First-principles data

With DFT-PBE, we obtain for Si2GeC (space group No. 115) a lattice constant a of 3.467 Å, a lattice constant c of 5.137 Å, a density of 3.787 g/cm³ and a mean distance to the nearest neighbour of 2.086 Å.

Calculations on Ta2Nb2CN3 (space group No. 156) ((0001)-plane biaxial strain: +1%) with DFT-PBE yield a lattice constant a of 3.036 Å, a lattice constant c of 11.04 Å, a density of 11.35 g/cm³, a mean distance to the nearest neighbour of 2.210 Å, a shortest distance from Ta to its first shell of neighbours of 2.200 Å and a longest distance from Ta to its first shell of neighbours of 2.268 Å.